Simulation summary

| formula | symmetry | functional | result |
|---|---|---|---|
| Sc<sub>3</sub>Se<sub>4</sub> | Cmmm | r²SCAN | average QTAIM charge of Sc 1.73 e; average QTAIM charge of Se -1.30 e |
| NH4H2PO4 | P212121 | r2SCAN+rVV10 | average QTAIM charge of N -1.22 e; average QTAIM charge of H 0.57 e; average QTAIM charge of P 3.87 e; average QTAIM charge of O -1.51 e |